Computed values

| Compound | Symmetry | Case | Method | Result |
|---|---|---|---|---|
| hexagonal CHfTeZr | P6₃mc | - | DFT-PBEsol | density of states within about 0.4 eV of the Fermi level 0.254 states/eV per atom |
| tetragonal AsSc₂Se | P4/mmm | neutral antisite arsenic on the scandium sublattice (As_Sc) (next to 4 As and 2 Se), 32-atom cell | WC | density of states within about 0.4 eV of the Fermi level 0.430 states/eV per atom |
| monoclinic CaMg₃Zn₈ | Cm | - | DFT-HSE06 | density of states within about 0.4 eV of the Fermi level 0.256 states/eV per atom |
| D022 VPd3 | I4/mmm | Ta substituting for V, 1 in 8 | DFT-r2SCAN | density of states within about 0.4 eV of the Fermi level 0.811 states/eV per atom; spin polarisation near the Fermi level 35.32 %; largest spin moment on one atom 1.579 μB |
| tetragonal PbSn | I4̄m2 | - | PBEsol+SOC | density of states within about 0.4 eV of the Fermi level 0.549 states/eV per atom; energy of mixing from Sn and Pb in the I41/amd structure 39.55 meV/atom |
| trigonal barium cobalt tantalate (Ba₃CoTa₂O₉) | P3̄m1 | neutral vacant oxygen site (Va_O) (next to 2 Ta), 30-atom cell | DFT-HSE06 | density of states within about 0.4 eV of the Fermi level 0.087 states/eV per atom; spin polarisation near the Fermi level -15.94 %; net spin moment of the cell 5.576 μB; largest spin moment on one atom 2.674 μB |
| SrFe2PAs | I4mm | Sn substituting for As, 1 in 5 | DFT-HSE06 | density of states within about 0.4 eV of the Fermi level 0.292 states/eV per atom |
| orthorhombic Ni₂P₃Ti₄ | Amm2 | neutral vacant titanium site (Va_Ti) (site 3 of 3), 36-atom cell | DFT-HSE06 | density of states within about 0.4 eV of the Fermi level 0.407 states/eV per atom |